First-principles data

formula & space group & theory & result \\
\hline
Tl$_2$Zr$_8$Te$_9$ & R3m, No. 160 & r2SCAN+rVV10 & mean specific surface energy of the Wulff polyhedron 0.55 J/m²; proportion of the equilibrium particle surface occupied by the dominant facet type 66 %; degree of flatness of the equilibrium particle shape 3.62; elongation ratio of the Wulff shape 1; formation energy at a particle size of 5 nm -0.787 eV/atom \\
Nb$_7$Pd$_4$Pt$_{12}$Au$_4$(001) & Cm, No. 8 & DFT (r2SCAN) & surface energy σ 1.03 J/m² \\